Computed values

A C atom (in C5H5Ni; bonded to H, 2 C and Ni; one of 5 alike) of the adsorbed product of the step O-H* + NiCp2 → O-Ni(C5H5)* + CpH on α-cristobalite SiO2(101) with 4.9 Q³ silanols/nm² (coverage = 0.61/nm2) was studied in r²SCAN+rVV10 (remark: the product may have lower forms), where its bond length d(C-H) equals 1.08 Å, its d_C-C equals 1.42 Å, its bond length d(C-Ni) equals 2.13 Å and its vertical position with respect to the top non-H surface atom prior to adsorption equals 1.8 Å.